## La2NiTe in #166
r2SCAN+rVV10 results
average volume per atom: 29.4 Å³ per atom

## K2SrThS4 in #10
r2SCAN+rVV10 results
average volume per atom: 28.4 Å³ per atom

## CuScF5 in #15
r2SCAN+U results
average volume per atom: 12.8 Å³ per atom

## CoRh2Al3 in #123
r2SCAN meta-GGA results
average volume per atom: 12.6 Å³ per atom

## BaCuInSn2 in #44
r2SCAN meta-GGA results
average volume per atom: 26.7 Å³ per atom

## La3Ir2In3 in #12
r2SCAN meta-GGA results
average volume per atom: 26.4 Å³ per atom

## Na2OsO5 in #9
r2SCAN meta-GGA results
average volume per atom: 14.0 Å³ per atom

## SrCa2Mg2 in #11
r2SCAN meta-GGA results
average volume per atom: 36.0 Å³ per atom

## Ni6RuCu in P4/mmm
r2SCAN meta-GGA results
average volume per atom: 11.2 Å³ per atom

## Ta(O2)F5 in #44
r2SCAN+rVV10 results
average volume per atom: 15.2 Å³ per atom

## Mo2Rh2Pt5 in #12
r2SCAN meta-GGA results
average volume per atom: 14.8 Å³ per atom

## ordered Hf0.25Ti0.75Zn in #123
r2SCAN meta-GGA results
average volume per atom: 15.8 Å³ per atom

## Mn3NiIr12 in P4/mmm
r2SCAN meta-GGA results
average volume per atom: 13.8 Å³ per atom

## La3Ni2Zn2Si4 in #71
r2SCAN meta-GGA results
average volume per atom: 19.4 Å³ per atom

## RbBi(SeO4)2 in R-3
r2SCAN meta-GGA results
average volume per atom: 16.8 Å³ per atom

## BiThNTe2 in P4/nmm
r2SCAN+rVV10 results
average volume per atom: 28.8 Å³ per atom